crystal & space group & functional & result & observed \\
\hline
tetragonal BaSrCo4P8 & P4/mmm, #123 & r²SCAN & lattice constant a 6.578 Å; unit-cell parameter c 5.423 Å; ρ_calc 5.013 g/cm^3; mean nearest-neighbour distance 2.303 Å; min. Co–1NN distance 2.159 Å; maximum first-shell Co–neighbour separation r_max 2.168 Å & - \\
high-temperature cubic Ni3Sn & - & PBEsol & lattice constant a 5.848 Å; ρ_calc 9.790 g/cm^3; mean nearest-neighbour distance 2.532 Å & a = 5.98 Å (Fe3Al type (D0_3)) \\